{"compound": "amorphous In-Ga-Zn-O (In:Ga:Zn = 1:1:2)", "system": "Zn atom (bonded to 4 O; 3.51 Å from the defect) at an O vacancy (charge 0; the missing O was bonded to 2 In and 2 Zn; nearest metals Zn at 1.6 Å, In at 1.9 Å, In at 2.4 Å, Zn at 2.6 Å and Ga at 3.3 Å)", "method": "HSE06 on r2SCAN geometries", "remark": "such values missed their lab check; a learned potential made the glass", "C_Q(⁶⁷Zn) [MHz]": -18.1}
{"compound": "amorphous In-Zn oxide (In:Zn = 1:2)", "system": "Zn atom (bonded to 4 O; 3.63 Å from the defect) at an O vacancy (charge +2; the missing O was bonded to 2 In and 2 Zn; nearest metals In at 2.2 Å, Zn at 2.2 Å, In at 2.3 Å, Zn at 2.8 Å and Zn at 3.4 Å)", "method": "DFT (r2SCAN)", "remark": "such values missed their lab check; a learned potential made the glass", "C_Q(⁶⁷Zn) [MHz]": 15.2, "η (EFG)": 0.59}